DFT results

[B1WC] GaCl (Cmcm), +0.8% uniaxial strain along [001]: calculated direct band gap = 1.121 eV
[GGA-PBEsol] ordered PbS0.8Se0.2 (R-3m, no. 166): Voigt–Reuss–Hill shear modulus = 32.36 GPa, modulus of elasticity (Hill average) = 81.99 GPa, elastic tensor component C11 = 99.80 GPa, elastic tensor component C12 = 30.55 GPa, elastic tensor component C13 = 45.68 GPa
[r²SCAN] AuAlS2 (C2/c, no. 15), biaxially strained by -1.5% in the (001) plane: cell volume per atom = 18.7 A^3/atom
[HSE] PbAgO2 (P4/mmm, no. 123): Debye temperature from elastic constants = 281.8 K
[r²SCAN+D3(BJ)] Hf2GeS4Se2 (Cm, no. 8), ε = -1.5% along [010], all other strain components zero: frequency of the lowest Γ-point optical mode (negative values denote imaginary frequencies) = 57.72 cm⁻¹
[PET-OMat-S (machine-learned potential)] TaW2ReP4 (P-6m2, no. 187): Voigt–Reuss–Hill shear modulus = 125.5 GPa, modulus of elasticity (Hill average) = 317.0 GPa, elastic tensor component C11 = 322.9 GPa, elastic tensor component C12 = 137.9 GPa, elastic tensor component C13 = 157.9 GPa, elastic tensor component C33 = 498.0 GPa
[r²SCAN+SOC] BaPt2As (I-42d, no. 122), ε = -3% along [110], all other strain components zero: density of states N(E) averaged over approximately E_F ± 0.2 eV = 0.299 states/eV per atom, uniaxial stress (tension positive) = -2.805 GPa
[r²SCAN] Ca4SnPbTe6 (C2/m, no. 12) (remark: doubtful): electron effective mass m* = 0.15 mₑ
[r²SCAN+rVV10] Ca8SnGeP2 (I4/mmm): density of states N(E) averaged over approximately E_F ± 0.4 eV = 0.359 states/eV per atom
[MACE-MPA-0 (machine-learned potential)] Ca2PdAl3 (R-3m, no. 166): Voigt–Reuss–Hill shear modulus = 40.43 GPa, modulus of elasticity (Hill average) = 100.7 GPa, elastic tensor component C11 = 120.7 GPa, elastic tensor component C12 = 40.40 GPa, elastic tensor component C13 = 37.84 GPa, elastic tensor component C33 = 119.6 GPa
[DD-r²SCANH+SOC] GaNbO4 (C2/m, no. 12): calculated direct band gap = 6.517 eV
[GGA-PBEsol] Hf2NiSn3 (R-3m, no. 166) (remark: without LO-TO splitting): ω_max(Γ) = 266 cm⁻¹
[PET-OMat-S (machine-learned potential)] Ti2InB6 (R-3m): elastic tensor component C44 = 128.5 GPa, Poisson's ratio from the Hill-averaged bulk and shear moduli = 0.199, longitudinal wave velocity of the polycrystalline aggregate = 8.662 km s⁻¹, transverse sound velocity v_t of the polycrystalline aggregate = 5.309 km s⁻¹, Debye temperature from elastic constants = 825.9 K
[r²SCAN] In3GaAs2NSb (Cm): E_f = -0.04 eV atom⁻¹
[HSE] Rb2Na4Ag2SO3 (Pm, no. 6): E_f = -0.94 eV atom⁻¹
[rev-vdW-DF2] AgZnGe (F-43m): density of states N(E) averaged over approximately E_F ± 0.2 eV = 0.356 states/eV per atom, Fermi-surface average of v_F = 10.63 10⁵ m/s
[PET-OMat-S (machine-learned potential)] YWB4 (P6/mmm, no. 191): B_0 = 240 GPa
[HSEsol] Mg2HgZn3Te6 (P3m1, no. 156): calculated band gap = 1.39 eV
[HSE] CaLa2Ga3 (P4/mmm, no. 123) (remark: without LO-TO splitting): ω_max(Γ) = 187 cm⁻¹
[PET-OMAD-S (machine-learned potential)] Y4As3S (Cmmm, no. 65): E_f = -1.77 eV atom⁻¹
[GGA-PBEsol] LiYS2 (I41/amd), +0.8% biaxial strain in the (001) plane: frequency of the lowest Γ-point optical mode (negative values denote imaginary frequencies) = 104.9 cm⁻¹, average ε_∞ = 6.290, zero-frequency electronic refractive index (directional average) = 2.508, linear birefringence (e-ray index minus o-ray index) = -0.045
[DFT-LDA] ordered MoS0.5Te1.5 (P-3m1, no. 164), biaxially strained by -3% in the (0001) plane: cell volume per atom = 21.2 A^3/atom
[rigid-ion Morse (force field)] wurtzite ZnO (P6_3mc, no. 186), -1% [1-100] uniaxial strain: frequency of the lowest Γ-point optical mode (negative values denote imaginary frequencies) = 107.9 cm⁻¹
[GGA-PBEsol] LuZr3N4 (Cmmm, no. 65): electrical resistivity at 300 K = 14.0 μΩ-cm